DFT results

- zinc-blende AlAs (F-43m), (110) surface, 10.0 Å film: DFT-r2SCAN average nearest-neighbor distance 2.437 Å, vertical distance between the film's topmost and bottommost nuclei 8.445 Å, minimum nearest-neighbour distance 2.415 Å
- Co<sub>2</sub>Se<sub>3</sub>, (0001)-oriented slab, about 10 Å thick, with Fe for the outermost Co: DFT-PBEsol (remark: doubtful: the cells may differ in a second way, such as a distortion that only some of them made, so their differences needn't come from the stated change) average nearest-neighbor distance 2.333 Å, distance between the outermost atomic planes 7.650 Å, minimum distance d<sub>min</sub> from a substitution site to any atom in the rest of the slab 2.349 Å
- SrP<sub>2</sub> (P2<sub>1</sub>/c), (001)-oriented surface, 5.9 Å film: DFT-PBEsol average nearest-neighbor distance 2.424 Å, vertical distance between the film's topmost and bottommost nuclei 5.635 Å, minimum nearest-neighbour distance 2.118 Å
- TiPt7 (I4/mmm), (100) surface, 3.9 Å film: DFT-r2SCAN average nearest-neighbor distance 2.628 Å, vertical distance between the film's topmost and bottommost nuclei 2.014 Å, minimum nearest-neighbour distance 2.553 Å
- CsCl-type USb, (110)-oriented surface, 10.4 Å film: DFT-PBEsol average nearest-neighbor distance 3.129 Å, vertical distance between the film's topmost and bottommost nuclei 8.238 Å, minimum nearest-neighbour distance 3.059 Å
- GaAl<sub>4</sub>N<sub>5</sub> (I-4), (100)-oriented surface, 10.4 Å film: DFT-HSE06 average nearest-neighbor distance 1.862 Å, vertical distance between the film's topmost and bottommost nuclei 9.889 Å, minimum nearest-neighbour distance 1.812 Å
- Sr<sub>4</sub>RhPt (C2/c), (001)-oriented surface, 5.6 Å film: DFT-r2SCAN average nearest-neighbor distance 2.925 Å, vertical distance between the film's topmost and bottommost nuclei 3.785 Å, minimum nearest-neighbour distance 2.683 Å
- Ta<sub>5</sub>Mo<sub>2</sub> (I4/mmm), (100)-oriented surface, 4.8 Å film: DFT-r2SCAN average nearest-neighbor distance 2.622 Å, vertical distance between the film's topmost and bottommost nuclei 2.968 Å, minimum nearest-neighbour distance 2.369 Å
- PdAu2Sn6 (C2/m), (100) surface, 15.1 Å film: DFT-r2SCAN average nearest-neighbor distance 2.758 Å, vertical distance between the film's topmost and bottommost nuclei 14.65 Å, minimum nearest-neighbour distance 2.673 Å
- Ti<sub>4</sub>AlGeN<sub>2</sub> (P-6m2), (11-20)-oriented surface, 6.0 Å film: DFT-r2SCAN average nearest-neighbor distance 2.157 Å, vertical distance between the film's topmost and bottommost nuclei 5.034 Å, minimum nearest-neighbour distance 1.921 Å
- Ba<sub>2</sub>As, (100)-oriented slab, about 10 Å thick, with Sr for the outermost Ba: DFT-PBEsol average nearest-neighbor distance 3.273 Å, distance between the outermost atomic planes 9.204 Å, minimum distance d<sub>min</sub> from a substitution site to any atom in the rest of the slab 3.505 Å
- MgCdS<sub>2</sub> (Pmc2<sub>1</sub>), (010)-oriented surface, 7.0 Å film: DFT-HSE06 average nearest-neighbor distance 2.432 Å, vertical distance between the film's topmost and bottommost nuclei 4.986 Å, minimum nearest-neighbour distance 2.411 Å
- GdNbO4 (I41/a), (101) surface, 4.7 Å film: DFT-PBEsol average nearest-neighbor distance 1.950 Å, vertical distance between the film's topmost and bottommost nuclei 3.645 Å, minimum nearest-neighbour distance 1.828 Å
- NiAu2Sn4 (C2/m), (001) surface, 11.5 Å film: DFT-r2SCAN average nearest-neighbor distance 2.604 Å, vertical distance between the film's topmost and bottommost nuclei 10.82 Å, minimum nearest-neighbour distance 2.534 Å
- VWGe<sub>4</sub> (P4/mmm), (110)-oriented surface, 4.6 Å film: DFT-r2SCAN average nearest-neighbor distance 2.611 Å, vertical distance between the film's topmost and bottommost nuclei 2.956 Å, minimum nearest-neighbour distance 2.604 Å
- CrRu<sub>5</sub> (Cm), (010)-oriented surface, 4.0 Å film: DFT-PBEsol average nearest-neighbor distance 2.409 Å, vertical distance between the film's topmost and bottommost nuclei 2.488 Å, minimum nearest-neighbour distance 2.162 Å
- Ge<sub>2</sub>SeTe (R3m), 2D sheet, 2 layers: rev-vdW-DF2 average nearest-neighbor distance 2.687 Å, distance between the outermost atomic planes 13.48 Å, average spacing between neighboring layers 8.167 Å
- Zr<sub>4</sub>NbN<sub>4</sub> (I4/m), (100)-oriented surface, 10.6 Å film: DFT-r2SCAN average nearest-neighbor distance 2.164 Å, vertical distance between the film's topmost and bottommost nuclei 9.958 Å, minimum nearest-neighbour distance 2.066 Å
- Y<sub>2</sub>ScInN<sub>4</sub> (Pmm2), (110)-oriented surface, 8.4 Å film: DFT-HSE06 average nearest-neighbor distance 2.216 Å, vertical distance between the film's topmost and bottommost nuclei 6.662 Å, minimum nearest-neighbour distance 2.044 Å
- LiSr<sub>2</sub>RuO<sub>6</sub> (I4/m), (100)-oriented surface, 5.4 Å film: DFT-r2SCAN average nearest-neighbor distance 1.956 Å, vertical distance between the film's topmost and bottommost nuclei 5.006 Å, minimum nearest-neighbour distance 1.791 Å
- MgRhSi<sub>2</sub> (Cmcm), (010)-oriented surface, 13.4 Å film: DFT-r2SCAN average nearest-neighbor distance 2.493 Å, vertical distance between the film's topmost and bottommost nuclei 12.10 Å, minimum nearest-neighbour distance 2.443 Å
- FePd<sub>2</sub>Au (P4/mmm), (110)-oriented surface, 5.9 Å film: DFT-PBEsol average nearest-neighbor distance 2.608 Å, vertical distance between the film's topmost and bottommost nuclei 4.081 Å, minimum nearest-neighbour distance 2.501 Å
- Mg<sub>2</sub>ZnO<sub>3</sub> (Cmc2<sub>1</sub>), (100)-oriented surface, 9.8 Å film: DFT-HSE06 average nearest-neighbor distance 1.931 Å, vertical distance between the film's topmost and bottommost nuclei 8.180 Å, minimum nearest-neighbour distance 1.890 Å
- PdCuAl<sub>2</sub> (Fm-3m), (110)-oriented surface, 12.7 Å film: DFT-r2SCAN average nearest-neighbor distance 2.561 Å, vertical distance between the film's topmost and bottommost nuclei 10.75 Å, minimum nearest-neighbour distance 2.520 Å
- Ti<sub>2</sub>Al (P6<sub>3</sub>/mmc), (10-10)-oriented surface, 7.8 Å film: DFT-r2SCAN average nearest-neighbor distance 2.594 Å, vertical distance between the film's topmost and bottommost nuclei 6.681 Å, minimum nearest-neighbour distance 2.580 Å
- Cu<sub>8</sub>GaAl<sub>2</sub> (P-1), (100)-oriented surface, 10.6 Å film: DFT-r2SCAN average nearest-neighbor distance 2.483 Å, vertical distance between the film's topmost and bottommost nuclei 9.833 Å, minimum nearest-neighbour distance 2.389 Å
- orthorhombic perovskite SmRhO<sub>3</sub>, (100)-oriented surface, 5.7 Å film: DFT-PBEsol average nearest-neighbor distance 2.029 Å, vertical distance between the film's topmost and bottommost nuclei 4.906 Å, minimum nearest-neighbour distance 1.932 Å
- Sc<sub>5</sub>Al<sub>3</sub> (I4/mmm), (100)-oriented surface, 8.7 Å film: DFT-r2SCAN average nearest-neighbor distance 2.917 Å, vertical distance between the film's topmost and bottommost nuclei 6.668 Å, minimum nearest-neighbour distance 2.893 Å
- TiSnS<sub>3</sub>Se (Pm), 2D sheet, 2 layers: HSE06+D3 average nearest-neighbor distance 2.465 Å, distance between the outermost atomic planes 9.264 Å, average spacing between neighboring layers 6.165 Å
- antifluorite K<sub>2</sub>Po, (111)-oriented surface, 19.1 Å film: DFT-HSE06 average nearest-neighbor distance 3.612 Å, vertical distance between the film's topmost and bottommost nuclei 16.75 Å, minimum nearest-neighbour distance 3.590 Å
- Ba<sub>2</sub>NiO<sub>4</sub> (I4/mmm), (001)-oriented surface, 6.4 Å film: DFT-r2SCAN average nearest-neighbor distance 2.135 Å, vertical distance between the film's topmost and bottommost nuclei 3.743 Å, minimum nearest-neighbour distance 1.872 Å
- Pt<sub>3</sub>Te<sub>2</sub> (R32), (10-11)-oriented surface, 14.1 Å film: DFT-r2SCAN average nearest-neighbor distance 2.638 Å, vertical distance between the film's topmost and bottommost nuclei 12.17 Å, minimum nearest-neighbour distance 2.618 Å